{"compound": "monoclinic bismuth tantalate", "space_group": "C2/c", "method": "r2SCAN", "band gap E_g neglecting spin-orbit coupling (r2SCAN) [eV]": 2.84, "experiment": "BiTaO4 (phase not stated): band gap = 2.6 eV"}
{"compound": "monoclinic Li₂MoO₆Te", "space_group": "P2₁/c", "method": "r2SCAN", "band gap E_g neglecting spin-orbit coupling (r2SCAN) [eV]": 3.36}
{"compound": "C20H26N4O6", "space_group": "P-1", "method": "r2SCAN", "band gap E_g neglecting spin-orbit coupling (r2SCAN) [eV]": 3.32}
{"compound": "Rb2S2", "space_group": "Immm", "method": "r2SCAN", "band gap E_g neglecting spin-orbit coupling (r2SCAN) [eV]": 2.02}
{"compound": "orthorhombic Rb₈As₂Te", "space_group": "Immm", "method": "r2SCAN", "band gap E_g neglecting spin-orbit coupling (r2SCAN) [eV]": 0.66}
{"compound": "AgCO2", "space_group": "P21/c", "method": "r2SCAN", "band gap E_g neglecting spin-orbit coupling (r2SCAN) [eV]": 2.75}
{"compound": "trigonal AgRhRb₂H₆", "space_group": "P3̄m1", "method": "r2SCAN", "band gap E_g neglecting spin-orbit coupling (r2SCAN) [eV]": 2.66}
{"compound": "rhombohedral Pa₂O₄Se", "space_group": "R3̄m", "method": "r2SCAN", "band gap E_g neglecting spin-orbit coupling (r2SCAN) [eV]": 0.99}
{"compound": "monoclinic C₂H₄AgN₅O₅", "space_group": "Cc", "method": "r2SCAN", "band gap E_g neglecting spin-orbit coupling (r2SCAN) [eV]": 3.21}
{"compound": "orthorhombic Sn₃BaS₄", "space_group": "Cmcm", "method": "r2SCAN", "band gap E_g neglecting spin-orbit coupling (r2SCAN) [eV]": 0.30}
{"compound": "rhombohedral RhMg₂BiO₆", "space_group": "R3", "method": "r2SCAN", "band gap E_g neglecting spin-orbit coupling (r2SCAN) [eV]": 0.14}
{"compound": "tetragonal KRbH₂Cl₄", "space_group": "I422", "method": "r2SCAN", "band gap E_g neglecting spin-orbit coupling (r2SCAN) [eV]": 6.18}